Computed values

A15 Mo$_3$Ir, Pt substituting for Ir ($\mathrm{Pt_{Ir}}$), 1 out of 8 by DFT (PBEsol) → mean density of states in a window of roughly ±0.4 eV centred on E$_F$ 1.067 states/eV per atom
Ti2Ni2Cu2InAl (P-4m2), neutral Ti vacancy (8-fold site), 32-atom cell by DFT (PBEsol) → mean density of states in a window of roughly ±0.4 eV centred on E$_F$ 0.596 states/eV per atom
NiAs-type titanium monoselenide (P6$_3$/mmc), Sc substituting for Ti ($\mathrm{Sc_{Ti}}$), 1 out of 18 by DFT (PBEsol) → mean density of states in a window of roughly ±0.4 eV centred on E$_F$ 0.620 states/eV per atom
MoVS3Te (P3m1), I substituting for Te (next to 3 Mo), 25% I by DFT-LDA → mean density of states in a window of roughly ±0.4 eV centred on E$_F$ 0.563 states/eV per atom, net magnetic moment of the simulation cell (spin only) 0.000 μ_B, largest single-site spin moment (m$_{max}$) 0.000 μ_B
monoclinic Ti$_3$Bi (C2), neutral Ti vacancy ($\mathrm{V_{Ti}}$) (11-fold site), 32-atom host supercell by DFT (PBEsol) → mean density of states in a window of roughly ±0.4 eV centred on E$_F$ 1.159 states/eV per atom
trigonal Ru$_3$Rh$_4$Co$_7$ (P3m1), Cu substituting for Rh ($\mathrm{Cu_{Rh}}$) (site 4 of 4), x_Cu = 8.33% by r2SCAN+rVV10 → mean density of states in a window of roughly ±0.4 eV centred on E$_F$ 0.998 states/eV per atom, spin polarization near the Fermi level -19.51 %, net magnetic moment of the simulation cell (spin only) 40.62 μ_B, largest single-site spin moment (m$_{max}$) 2.035 μ_B
monoclinic Ba$_2$YbB$_2$O$_6$Cl (P2$_1$/m) by HSE06 hybrid DFT → mean density of states in a window of roughly ±0.4 eV centred on E$_F$ 0.208 states/eV per atom
trigonal W$_2$Mo$_5$CrN$_8$ (P3m1), P substituting for N ($\mathrm{P_{N}}$) (site 2 of 8), x_P = 3.12% by DFT (PBEsol) → mean density of states in a window of roughly ±0.4 eV centred on E$_F$ 0.462 states/eV per atom
orthorhombic Ti$_3$Hf$_2$C$_2$N$_3$ (Imm2), neutral N vacancy ($\mathrm{V_{N}}$) (site 2 of 3), 50-atom host supercell by HSE12 → mean density of states in a window of roughly ±0.4 eV centred on E$_F$ 0.243 states/eV per atom
trigonal WTiMo₂S₈ (P3m1, trigonal) by GFN1-xTB (tight binding) (remark: doubtful: it relaxed to a cell whose proportions differ from the given one's by over 8%) → mean density of states in a window of roughly ±0.4 eV centred on E$_F$ 0.280 states/eV per atom
tetragonal Zr$_3$Pd$_2$Al (P4/mmm), Hf substituting for Zr ($\mathrm{Hf_{Zr}}$) (next to 4 Al, 4 Pd and 4 Zr), 1 out of 12 by r2SCAN+SOC → mean density of states in a window of roughly ±0.4 eV centred on E$_F$ 0.855 states/eV per atom
Ni3Pt4In (Pmmm) by r2SCAN meta-GGA → mean density of states in a window of roughly ±0.4 eV centred on E$_F$ 0.830 states/eV per atom, spin polarization near the Fermi level -56.76 %, largest single-site spin moment (m$_{max}$) 0.990 μ_B